| crystal | case | functional | remark | vertical level above the valence band of monoclinic ZrO2, charge -2 to -1 [eV] | Franck-Condon shift in the final state of the -2 → -1 charge transition [eV] | ΔQ (-1/-2) [amu^½ Å] |
|---|---|---|---|---|---|---|
| O vacancy in the near-interface region of crystalline monoclinic ZrO2(001) on amorphous SiO2 | 0.6 Å into the amorphous SiO2 from interface 2, at a site bonded to 1 Si + 1 Zr | HSE06 | one site in one model; one charge is only metastable; this method missed its lab check | 4.71 | 0.84 | 2.2 |